Q: What does r²SCAN shifted to the HSE06 gap give for Cu₂SiO₃ (space group #36)?
A: The static index of refraction (electronic only) is 1.96, the ε_∞ is 3.86, the refractive index at 589 nm is 2.02, the Δn(λ → ∞) is 0.160, the birefringence Δn at 589 nm is 0.191 and the ν_d is 22.

Task: estimate the r²SCAN+rVV10 shifted to the HSE06 gap result for RaSr₂Sb₂ (space group #164).
Answer: static index of refraction (electronic only) 2.63, ε_∞ 6.89, refractive index at 589 nm 3.32, Δn(λ → ∞) 0.040, birefringence Δn at 589 nm 0.085 and direct-transition absorption onset at α = 1 × 10⁴ cm⁻¹ 2.05 eV

Q: What does r²SCAN shifted to the HSE06 gap give for LaBi2O4I (space group P4/mmm)?
A: The static index of refraction (electronic only) is 2.43, the ε_∞ is 5.90, the refractive index at 589 nm is 2.60, the Δn(λ → ∞) is 0.158, the birefringence Δn at 589 nm is 0.226 and the direct-transition absorption onset at α = 1 × 10⁴ cm⁻¹ is 2.45 eV.

Q: What does r²SCAN shifted to the HSE06 gap give for CsGdO2 (space group P63/mmc)?
A: The static index of refraction (electronic only) is 1.95, the ε_∞ is 3.79, the refractive index at 589 nm is 1.99, the Δn(λ → ∞) is 0.054, the birefringence Δn at 589 nm is 0.055 and the ν_d is 35.

Task: estimate the r²SCAN+rVV10 shifted to the HSE06 gap result for C₁₀H₂₀Cl₂CuN₄O₁₀ (space group #2).
Answer: static index of refraction (electronic only) 1.67, ε_∞ 2.80, refractive index at 589 nm 1.70, Δn(λ → ∞) 0.288, birefringence Δn at 589 nm 0.315 and ν_d 36

Q: What does r²SCAN+rVV10 shifted to the HSE06 gap give for FrBiCl₁₄ (space group #1)?
A: The static index of refraction (electronic only) is 1.88, the ε_∞ is 3.52, the refractive index at 589 nm is 1.97, the Δn(λ → ∞) is 0.360, the birefringence Δn at 589 nm is 0.432 and the ν_d is 12.

Q: What does r²SCAN shifted to the HSE06 gap give for Rb₂Ti(PO₄)₂ (space group #147)?
A: The static index of refraction (electronic only) is 1.69, the ε_∞ is 2.87, the refractive index at 589 nm is 1.73, the Δn(λ → ∞) is 0.025, the birefringence Δn at 589 nm is 0.029 and the ν_d is 26.

Task: estimate the r²SCAN+rVV10 shifted to the HSE06 gap result for C₁₁H₉Cl₂N₃O₄ (space group #2).
Answer: static index of refraction (electronic only) 1.84, ε_∞ 3.40, refractive index at 589 nm 2.10, Δn(λ → ∞) 0.564, birefringence Δn at 589 nm 0.881 and direct-transition absorption onset at α = 1 × 10⁴ cm⁻¹ 2.17 eV